Formula & Symmetry & Case & Functional & Cell volume per atom [Å³ per atom] \\
\hline
ordered Sn0.5Si0.5O2 & F-43m & - & PW91 & 23 \\
SnSi3O8 & C2 & at 9 GPa & MACE-MPA-0 (machine-learned potential) & 12 \\